rhombohedral InBiTe2 (space group R3m) was studied in mTASK, where its mh* (harmonic average over directions) equals 0.146 m_e.
Within MS2, monoclinic FrBrCl (space group C2/m) (remark: doubtful) is found to have a mh* (harmonic average over directions) of 1.491 m_e.
Within MS1, monoclinic BaSr3Mg2Sb2As2 (space group Cm) is found to have a mh* (harmonic average over directions) of 0.454 m_e.
Within LDA, CsLaSeTe (space group R3m) is found to have a mh* (harmonic average over directions) of 0.563 m_e.
rhombohedral SnPb3SSe3 (space group R3m) was studied in HSE06 (remark: doubtful), where its mh* (harmonic average over directions) equals 0.096 m_e.
tetragonal ScInN2 (space group P4mm) was studied in r²SCAN, where its mh* (harmonic average over directions) equals 0.700 m_e.
triclinic AgInP2Se5S (space group P1) was studied in rVV10 (remark: doubtful), where its mh* (harmonic average over directions) equals 0.778 m_e.
rhombohedral RbIrSe2 (space group R-3m) was studied in LDA, where its mh* (harmonic average over directions) equals 0.690 m_e.